1. the reaction CO2* → CO* + O* on Ir(211) precovered with 5.5 O per nm², 1.09 nm² cell: RPBE//rev-vdW-DF2 (remark: it binds differently on the clean surface) transition-state destabilization relative to the clean surface, both energies referenced to the gas (positive = less stable) 1.04 eV
2. reaction RuCp2* → Ru(Cp)* + (Cp)* on Ru(0001) precovered with 3.8 CO per nm², slab cell with a surface area of 1.59 nm²: rev-vdW-DF2 (remark: this method missed its lab check on clean surfaces' barriers; the saddle is mainly another motion than the bond's breaking; the clean surface's value is doubtful) transition-state destabilization relative to the clean surface, both energies referenced to the gas (positive = less stable) -0.20 eV
3. reaction Rh(hfac)(CO)2* → Rh(CO)2* + hfac* on Rh(211) precovered with 5.6 O per nm², 1.78 nm² cell, hfac: hexafluoroacetylacetonate: rev-vdW-DF2 (remark: this method missed its lab check on clean surfaces' barriers; it binds differently on the clean surface; DFT didn't follow the whole path; the clean surface's value is doubtful) transition-state destabilization relative to the clean surface, both energies referenced to the gas (positive = less stable) 2.07 eV